## Y6CSe5 (space group C2/m), (010) surface, 17.8 Å film
PBEsol results
work function Φ: 2.99 eV

## gamma-tin(IV) nitride
SOGGA results
electron effective mass: 0.10 m0

## AlCr₂B₂ (space group Cmmm)
LDA results
mean density of states in a window of roughly ±0.4 eV centred on EF: 0.573 states/eV per atom

## Pb₂STe, 2D form
LDA results
remark: doubtful
VBM depth below vacuum: 4.55 eV

## TaW3S2Se6 (space group Pm), I substituting for Se (site 5 of 6), 1 in 12
rVV10 results
mean density of states in a window of roughly ±0.4 eV centred on EF: 0.350 states/eV per atom

## CoZr₆Se₂ (space group P31m), neutral cobalt-on-zirconium antisite (Co_{Zr}) (14-fold site), 27-atom simulation cell
LDA results
mean density of states in a window of roughly ±0.4 eV centred on EF: 0.801 states/eV per atom
electron spin polarization in an energy window around EF: -6.97 %
net spin magnetisation per cell: 1.212 μ_B
largest single-site spin moment (m_max): 1.252 μ_B

## FeTa₅ (space group P4/mmm)
r2SCAN+rVV10 results
mean density of states in a window of roughly ±0.2 eV centred on EF: 0.842 states/eV per atom
electron spin polarization in an energy window around EF: 6.57 %
largest single-site spin moment (m_max): 1.668 μ_B

## CoMoP (space group Pnma), (100)-oriented surface, film 5.7 angstroms in thickness
HSE06 results
work function Φ: 5.00 eV